Simulation summary

We ran BEEF-vdW on W substituting for Nb in LiSc2NbO6 (R3) (1 in 4) (remark: doubtful: differences from other cells or methods may come from unequal k-meshes, smearings or other settings) and found that its largest spin moment on one atom is 0.563 μB.

We ran HISS on orthorhombic PrAsTe (Pnma, orthorhombic) and found that its largest spin moment on one atom is 1.997 μB.